Computed values

Calculations on rhombohedral Y8P3Te3S in #166 with r2SCAN+rVV10 yield a volume-normalized absorption cross section of a small nanosphere in water (400–700 nm) of 18 μm²/μm³ and a volume-normalized absorption cross section of a small nanosphere in water (700–1350 nm) of 14 μm²/μm³.
Calculations on tetragonal RbNaAl2Si2 in #99 with r²SCAN yield a volume-normalized absorption cross section of a small nanosphere in water (400–700 nm) of 7.0 μm²/μm³ and a volume-normalized absorption cross section of a small nanosphere in water (700–1350 nm) of 1.6 μm²/μm³.
With r²SCAN, we obtain for RhPd2Ga8 in C2/m a volume-normalized absorption cross section of a small nanosphere in water (400–700 nm) of 14 μm²/μm³ and a volume-normalized absorption cross section of a small nanosphere in water (700–1350 nm) of 3.7 μm²/μm³.
Calculations on tetragonal FeCo2Pt in #139 with r²SCAN yield a volume-normalized absorption cross section of a small nanosphere in water (400–700 nm) of 13 μm²/μm³ and a volume-normalized absorption cross section of a small nanosphere in water (700–1350 nm) of 3.9 μm²/μm³.
Calculations on tetragonal Sr2IrN2 in #139 with r²SCAN yield a volume-normalized absorption cross section of a small nanosphere in water (400–700 nm) of 9.2 μm²/μm³ and a volume-normalized absorption cross section of a small nanosphere in water (700–1350 nm) of 6.7 μm²/μm³.
With r²SCAN, we obtain for tetragonal La2Ir3PtSi4 in #115 a volume-normalized absorption cross section of a small nanosphere in water (400–700 nm) of 19 μm²/μm³ and a volume-normalized absorption cross section of a small nanosphere in water (700–1350 nm) of 5.4 μm²/μm³.
With r²SCAN, we obtain for orthorhombic In5Sb in #65 a volume-normalized absorption cross section of a small nanosphere in water (400–700 nm) of 5.6 μm²/μm³ and a volume-normalized absorption cross section of a small nanosphere in water (700–1350 nm) of 1.5 μm²/μm³.
With r²SCAN, we obtain for Pd3Zn2 in P4/mmm a volume-normalized absorption cross section of a small nanosphere in water (400–700 nm) of 22 μm²/μm³ and a volume-normalized absorption cross section of a small nanosphere in water (700–1350 nm) of 4.8 μm²/μm³.
With r²SCAN, we obtain for monoclinic Zr2TiC2 in #12 a volume-normalized absorption cross section of a small nanosphere in water (400–700 nm) of 15 μm²/μm³ and a volume-normalized absorption cross section of a small nanosphere in water (700–1350 nm) of 7.5 μm²/μm³.
With r²SCAN, we obtain for monoclinic Ag2ScSn3Se6 in #12 a volume-normalized absorption cross section of a small nanosphere in water (400–700 nm) of 7.4 μm²/μm³ and a volume-normalized absorption cross section of a small nanosphere in water (700–1350 nm) of 3.4 μm²/μm³.
Calculations on monoclinic Na3Tl2TaSe6 in #12 with r2SCAN+rVV10 yield a volume-normalized absorption cross section of a small nanosphere in water (400–700 nm) of 20 μm²/μm³ and a volume-normalized absorption cross section of a small nanosphere in water (700–1350 nm) of 12 μm²/μm³.
With r²SCAN, we obtain for orthorhombic La2Pd5Pt in #55 a volume-normalized absorption cross section of a small nanosphere in water (400–700 nm) of 8.7 μm²/μm³ and a volume-normalized absorption cross section of a small nanosphere in water (700–1350 nm) of 6.2 μm²/μm³.
Calculations on tetragonal MgCoZn2 in #139 with r²SCAN yield a volume-normalized absorption cross section of a small nanosphere in water (400–700 nm) of 10 μm²/μm³ and a volume-normalized absorption cross section of a small nanosphere in water (700–1350 nm) of 4.3 μm²/μm³.
With r²SCAN, we obtain for monoclinic Pd4Zn3Al2 in #12 a volume-normalized absorption cross section of a small nanosphere in water (400–700 nm) of 28 μm²/μm³ and a volume-normalized absorption cross section of a small nanosphere in water (700–1350 nm) of 4.1 μm²/μm³.
Calculations on tetragonal ScZr4In5 in #123 with r²SCAN yield a volume-normalized absorption cross section of a small nanosphere in water (400–700 nm) of 14 μm²/μm³ and a volume-normalized absorption cross section of a small nanosphere in water (700–1350 nm) of 6.9 μm²/μm³.
Calculations on TaPt3Zn2 in P4/mmm with r²SCAN yield a volume-normalized absorption cross section of a small nanosphere in water (400–700 nm) of 16 μm²/μm³ and a volume-normalized absorption cross section of a small nanosphere in water (700–1350 nm) of 4.6 μm²/μm³.
Calculations on Rh2Te in P-62m with r²SCAN yield a volume-normalized absorption cross section of a small nanosphere in water (400–700 nm) of 13 μm²/μm³ and a volume-normalized absorption cross section of a small nanosphere in water (700–1350 nm) of 3.4 μm²/μm³.
With r²SCAN, we obtain for tetragonal Mg3AgGa2 in #123 a volume-normalized absorption cross section of a small nanosphere in water (400–700 nm) of 12 μm²/μm³ and a volume-normalized absorption cross section of a small nanosphere in water (700–1350 nm) of 0.86 μm²/μm³.
With r2SCAN+rVV10, we obtain for La4As3 in I-43d a volume-normalized absorption cross section of a small nanosphere in water (400–700 nm) of 14 μm²/μm³ and a volume-normalized absorption cross section of a small nanosphere in water (700–1350 nm) of 10 μm²/μm³.
Calculations on SrPd4Si in Pmma with r²SCAN yield a volume-normalized absorption cross section of a small nanosphere in water (400–700 nm) of 19 μm²/μm³ and a volume-normalized absorption cross section of a small nanosphere in water (700–1350 nm) of 4.8 μm²/μm³.
With r²SCAN, we obtain for monoclinic La2NiGe in #11 a volume-normalized absorption cross section of a small nanosphere in water (400–700 nm) of 17 μm²/μm³ and a volume-normalized absorption cross section of a small nanosphere in water (700–1350 nm) of 6.1 μm²/μm³.
With r²SCAN, we obtain for Zn5Ga6 in C2/m a volume-normalized absorption cross section of a small nanosphere in water (400–700 nm) of 5.6 μm²/μm³ and a volume-normalized absorption cross section of a small nanosphere in water (700–1350 nm) of 2.1 μm²/μm³.
Calculations on tetragonal Ag4SeF3 in #139 with r²SCAN yield a volume-normalized absorption cross section of a small nanosphere in water (400–700 nm) of 9.1 μm²/μm³ and a volume-normalized absorption cross section of a small nanosphere in water (700–1350 nm) of 18 μm²/μm³.
Calculations on monoclinic CaZnGe2 in #11 with r²SCAN yield a volume-normalized absorption cross section of a small nanosphere in water (400–700 nm) of 14 μm²/μm³ and a volume-normalized absorption cross section of a small nanosphere in water (700–1350 nm) of 5.6 μm²/μm³.
With r²SCAN, we obtain for rhombohedral Ca2Ir3O8 in #166 a volume-normalized absorption cross section of a small nanosphere in water (400–700 nm) of 1.7 μm²/μm³ and a volume-normalized absorption cross section of a small nanosphere in water (700–1350 nm) of 19 μm²/μm³.
Calculations on hexagonal MgZr6Sb2 in #189 with r²SCAN yield a volume-normalized absorption cross section of a small nanosphere in water (400–700 nm) of 16 μm²/μm³ and a volume-normalized absorption cross section of a small nanosphere in water (700–1350 nm) of 4.3 μm²/μm³.
Calculations on orthorhombic Ca2MgAl2 in #71 with r²SCAN yield a volume-normalized absorption cross section of a small nanosphere in water (400–700 nm) of 25 μm²/μm³ and a volume-normalized absorption cross section of a small nanosphere in water (700–1350 nm) of 4.1 μm²/μm³.
With r²SCAN, we obtain for tetragonal Ca6PdAg in #139 a volume-normalized absorption cross section of a small nanosphere in water (400–700 nm) of 62 μm²/μm³ and a volume-normalized absorption cross section of a small nanosphere in water (700–1350 nm) of 5.2 μm²/μm³.
Calculations on TmRh3B2 in P6/mmm with r²SCAN yield a volume-normalized absorption cross section of a small nanosphere in water (400–700 nm) of 18 μm²/μm³ and a volume-normalized absorption cross section of a small nanosphere in water (700–1350 nm) of 3.8 μm²/μm³.
Calculations on tetragonal IrPdAl2 in #123 with r²SCAN yield a volume-normalized absorption cross section of a small nanosphere in water (400–700 nm) of 26 μm²/μm³ and a volume-normalized absorption cross section of a small nanosphere in water (700–1350 nm) of 6.1 μm²/μm³.
Calculations on monoclinic CaLaN4 in #5 with r²SCAN yield a volume-normalized absorption cross section of a small nanosphere in water (400–700 nm) of 47 μm²/μm³ and a volume-normalized absorption cross section of a small nanosphere in water (700–1350 nm) of 9.5 μm²/μm³.
With r²SCAN, we obtain for Ca2MgRh5B2 in P4/mbm a volume-normalized absorption cross section of a small nanosphere in water (400–700 nm) of 22 μm²/μm³ and a volume-normalized absorption cross section of a small nanosphere in water (700–1350 nm) of 6.6 μm²/μm³.